Simulation summary

Task: estimate the r²SCAN+rVV10 result for a threefold-coordinated Si atom with one dangling bond and three Si neighbours, near the interface between Al2O3 and Si(001) (0.5 Å into the Si from interface 2, the lower (001) face of Si against Al2O3, total charge 0, reaction: Si-H + H′2 → Si-H′ + HH′) (remark: one path at one site in one model; the same calculation in HSE06 missed its lab check).
Answer: EIS − [E(neutral passivated site) + E(H2, gas)] -0.04 eV, energy of the transition state with respect to a lone neutral passivated site and a free H2 molecule 2.54 eV and final-state energy relative to the isolated neutral passivated site and gas-phase H2 0.07 eV

Q: What does r²SCAN give for an extra Co atom in amorphous La2O3 (charge +1, mean over cells' lowest sites) (remark: a learned potential made the glass)?
A: The Bader charge on the Co atom is 0.54 e and the total magnetisation is 2 μB.

Q: What does PBEsol on r²SCAN geometries give for vacancy-assisted zinc migration in cobalt disilicide (CoSi2) [Fm-3m] (on Si's site, paired with a vacancy of Si) (remark: not checked against measurements; a structure wasn't relaxed in its final electronic state)?
A: The binding energy of the solute–vacancy pair (positive values mean binding) is 0.13 eV.

Q: What does r²SCAN+rVV10 give for a free-standing (101) film of 6 cation layers cut from tetragonal (P42/nmc) ZrO2 (indexed on a 3.6 × 3.6 × 5.2 Å cell, bare, doped with 1 Ba for Zr and 1 O vacancy per 45 Å² cell, dopants in the outermost cation layer) (remark: this method missed its lab check; includes the doped film's leaving its phase with the dopants in the middle)?
A: The ΔE_seg(Ba) relative to the central layer, negative favors segregation is -2.509 eV per Ba.

Task: estimate the harmonic transition-state theory on rev-vdW-DF2 result for the reaction Co(acac)2* → Co(CH3C(O)CHC(CH2)O)(acac)* + H* on Co/Si-terminated CoSi(100) precovered with 3.8 I per nm² (1.56 nm² cell, acac: acetylacetonate) (remark: this method missed its lab check on clean surfaces' barriers; the barrier may be too high, as the path starts above the reactants' lowest state; the search may have missed a lower arrangement of the layer; may be too fast, as any rise to the separated fragments isn't counted).
Answer: log10 of the reactive sticking coefficient at 300 °C, neglecting site blocking by the layer -0.7

Q: What does BEEF-vdW + harmonic transition-state theory on rescaled rev-vdW-DF2 geometries and vibrations give for inward diffusion of Cl at the Rh(110) surface (1.6 Cl atoms/nm², from its most stable site on the surface to that 2.15 to 4.3 Å deep) (remark: not checked against measurements; a lower route may have been missed)?
A: The log₁₀(k/s⁻¹) at 200 °C is -68.7, the log₁₀(k/s⁻¹) at 300 °C is -54.7 and the log₁₀(k/s⁻¹) at 400 °C is -44.8.

Q: What does rev-vdW-DF2 give for MoCl5 adsorbed on (112)-oriented, Si-terminated tetragonal MoSi2 after prior adsorption of 6.5 Cl atoms/nm² (1.24 nm² cell) (remark: this method missed its lab check on clean surfaces; the surface itself rearranges; the layer rearranges into a higher form than its reference, and a lower one may exist; an adsorbed state may be short-lived; may include a further rebuilding of the surface; it binds differently on the clean surface)?
A: The weakening of adsorption relative to the clean surface (positive if weaker) is 2.31 eV.

Q: What does harmonic transition-state theory on RPBE//rev-vdW-DF2 give for the Al(N(CH3)2)2I* → Al(N(CH3)2)2* + I* step on Al-terminated ZrAl3(110) in the D0₂₃ (tI16) structure?
A: The 200 °C forward rate constant, log10(k/s⁻¹) is 9.7, the 300 °C forward rate constant, log10(k/s⁻¹) is 10.2, the 400 °C forward rate constant, log10(k/s⁻¹) is 10.6, the log10 kb (s⁻¹ per site, unit coverages) at 300 °C is 6.2 and the common logarithm of the reaction probability per molecule striking the surface from the gas at 300 °C is 0.0.

Task: estimate the r²SCAN result for a Ga atom (bonded to 4 O; to 5 O without the defect; 2.10 Å from the defect) at an O vacancy holding one H (charge +1; as H on metal; the missing O was bonded to 1 Ga and 3 Zn; nearest metals Zn at 2.0 Å, Zn at 2.0 Å, Ga at 2.1 Å, Zn at 2.1 Å and Ga at 3.2 Å) in amorphous Ga-Zn-O with Ga:Zn = 1:1 (remark: such values missed their lab check; a learned potential made the glass).
Answer: C_Q(⁷¹Ga) -20.5 MHz and electric-field-gradient (EFG) asymmetry η 0.65

Task: estimate the r²SCAN+rVV10 result for a Si atom (in Cl4Si2; bonded to 2 Cl and Si, and to O of the surface; Si-Cl 2.04 Å, Si-Si 2.36 Å, Si-surface O 1.60 Å) of reacted Si2Cl6 (split into Cl4Si2 (on O) and 2 × Cl (on Ga)) on bare β-Ga2O3 (010) surface (coverage 0.73 per nm²) (remark: the surface is metastable, as it has a lower form; other products may be lower).
Answer: height along the surface normal, measured from the adsorbate-free slab's topmost heavy atom 2.5 angstrom

Q: What does PBEsol ΔSCF on r²SCAN geometries give for a vacancy–sulfur defect pair (Vac_In–S_As) in CuAu-I ordered GaInAs2 (In and Ga in alternate (001) planes (the real alloy is mostly random), charge -2, atom: S with 2 Ga at 2.39 Å and 1 In at 2.58 Å, part of the defect) (remark: such values missed their lab check, which had only other elements; one k-point can split like atoms by about 0.3 eV)?
A: The S 2p core-level binding energy shift relative to substitutional S on the As site in charge state +1 is -1.00 eV.

Q: What does RPBE give for Cl substituting for Si at the coincidence interface of Pnma NiSi(010) with Ta-terminated WC-type TaN(0001) (one solute atom per 1.42 nm², matched at 5:19 surface cells, rotated by 7.4°, TaN strained by 3.5% and -3%) (remark: the same calculation in r2SCAN missed its lab check; an idealized interface, with no sites tried inside the TaN; the conductor would break within itself first)?
A: The ΔW_sep per solute atom (Rice-Wang), solute on the TaN fracture surface, negative for embrittlement is -4.27 eV.